With r2SCAN+rVV10, we obtain for tetragonal Cs₂CuFeO₄ [I4̄] an enthalpy of formation of -1.4 eV per atom.

With DFT (r2SCAN), we obtain for Y2Ta2Co15 [R-3m] an enthalpy of formation of -0.1 eV per atom.

With DFT (r2SCAN), we obtain for monoclinic KO₂Sb [C2/c] an enthalpy of formation of -1.7 eV per atom.

With DFT (r2SCAN), we obtain for monoclinic Nb₂O₁₁SrV₂ [Cm] an enthalpy of formation of -2.9 eV per atom.

Calculations on monoclinic B₂KO₆Ta [Cc] with hybrid DFT (HSE06) yield an enthalpy of formation of -2.7 eV per atom.

Calculations on tetragonal CrF₆FeTl [I4̄m2] with r2SCAN+U yield an enthalpy of formation of -2.6 eV per atom.

With DFT (r2SCAN), we obtain for Ag2CuZrF8 [P-1] an enthalpy of formation of -2.5 eV per atom.

Calculations on triclinic N₁₅Na₃Rb₂ [P1̄] with DFT (r2SCAN) yield an enthalpy of formation of -0.1 eV per atom.

Calculations on monoclinic Cl₂N₂TiZr [P2₁/m] with r2SCAN+rVV10 yield an enthalpy of formation of -2.0 eV per atom.

Calculations on hexagonal Co₃MnY₂ [P6₃/mmc] with DFT (r2SCAN) yield an enthalpy of formation of -0.1 eV per atom.

Calculations on UAsN [P4/nmm] with r2SCAN+rVV10 yield an enthalpy of formation of -1.1 eV per atom.

With DFT (PBE), we obtain for monoclinic Cr₂MnNaO₆ [C2/c] an enthalpy of formation of -1.8 eV per atom.